optB88-vdW run on hexagonal Mg15Si [P-6m2] finished: density of states within about 0.4 eV of the Fermi level = 0.405 states/eV per atom
optPBE-vdW run on cubic HfZr3CN3 [Pm-3m], neutral N vacancy, cell size N_atoms = 32 finished: density of states within about 0.4 eV of the Fermi level = 0.323 states/eV per atom
r2SCAN run on Ge4C [R-3m], Al substituting for Ge (site 3 of 4), 1 in 24 finished: density of states within about 0.4 eV of the Fermi level = 0.090 states/eV per atom
r2SCAN run on MgAu3Cu [C2/c], Sn substituting for Mg, 1 in 6 finished: density of states within about 0.4 eV of the Fermi level = 0.273 states/eV per atom
TPSS run on rhombohedral PtPd3Al3Si [R3], Ag substitutional on Pt, 1 of 4 replaced finished: density of states within about 0.4 eV of the Fermi level = 0.270 states/eV per atom
r2SCAN run on BaMnAl3 [Pm-3m], neutral Al vacancy, 40-atom cell (remark: doubtful: the cells may be in different spin or electronic states, so their differences needn't come from the stated change) finished: density of states within about 0.4 eV of the Fermi level = 0.337 states/eV per atom
PBEsol run on trigonal FeCoNi4 [P3m1] finished: density of states within about 0.4 eV of the Fermi level = 1.351 states/eV per atom, spin polarisation near the Fermi level = -52.85 %, shear modulus (Hill average) = 92.13 GPa, Young's modulus (Hill average) = 242.5 GPa, elastic constant C11 = 378.2 GPa, elastic constant C12 = 159.8 GPa
PBEsol run on BaRh2B2 [I4/mmm], neutral B interstitial, 25-atom cell finished: density of states within about 0.4 eV of the Fermi level = 0.339 states/eV per atom
PBEsol run on orthorhombic Pt5Cu [Cmmm], neutral Pt vacancy (site 1 of 3), cell size N_atoms = 36 finished: density of states within about 0.4 eV of the Fermi level = 1.113 states/eV per atom
vdW-DF-cx run on hexagonal Ca2La3Sn3 [P63/mcm] finished: density of states within about 0.4 eV of the Fermi level = 0.570 states/eV per atom
r2SCAN+D3(BJ) run on monoclinic HfTiS2Se2 [P2/m], Al substitutional on Ti, 1 of 4 replaced finished: density of states within about 0.4 eV of the Fermi level = 0.210 states/eV per atom
BLYP run on monoclinic Ti6C3O2 [C2/m] finished: density of states within about 0.4 eV of the Fermi level = 0.430 states/eV per atom
TPSS run on trigonal TaSi2 [P3212] finished: density of states within about 0.4 eV of the Fermi level = 0.300 states/eV per atom
r2SCAN+D3(BJ) run on orthorhombic NbMoSe3Te [Pmn21] finished: density of states within about 0.4 eV of the Fermi level = 0.613 states/eV per atom
r2SCAN run on CrRu2Zn [P4/mmm], neutral O interstitial, 32-atom cell finished: density of states within about 0.4 eV of the Fermi level = 0.731 states/eV per atom
SG4 run on monoclinic Cu3SbTeSe3 [Cm] finished: density of states within about 0.4 eV of the Fermi level = 0.406 states/eV per atom
TM run on ScHf3Al8 [P3m1], neutral N interstitial, 36-atom cell finished: density of states within about 0.4 eV of the Fermi level = 0.383 states/eV per atom
r2SCAN run on cubic Sc6Si2C [Fm-3m], Zr substitutional on Sc, 1 of 24 replaced finished: density of states within about 0.4 eV of the Fermi level = 0.865 states/eV per atom
r2SCAN run on orthorhombic Hf2Ta2C3N [Pmmm] finished: density of states within about 0.4 eV of the Fermi level = 0.216 states/eV per atom
HSE06 run on hexagonal MgHf2C [P63/mmc], neutral Mg vacancy, cell size N_atoms = 32 finished: density of states within about 0.4 eV of the Fermi level = 0.459 states/eV per atom
PBEsol run on hexagonal HfTa2Nb3N6 [P-6m2], Ti substitutional on Ta, 1 of 8 replaced finished: density of states within about 0.4 eV of the Fermi level = 0.248 states/eV per atom
HSE06 run on monoclinic TiSn2PtSe8 [P2/m], neutral Pt-on-Se antisite (next to 2 Sn and 1 Ti), cell size N_atoms = 24 finished: density of states within about 0.4 eV of the Fermi level = 0.054 states/eV per atom
BEEF-vdW run on hexagonal PdTe, S substitutional on Te, 1 of 16 replaced finished: density of states within about 0.4 eV of the Fermi level = 0.571 states/eV per atom
r2SCAN run on tetragonal ScZr3Sn2 [P-4m2], Si substitutional on Sn, 1 of 8 replaced finished: density of states within about 0.4 eV of the Fermi level = 0.805 states/eV per atom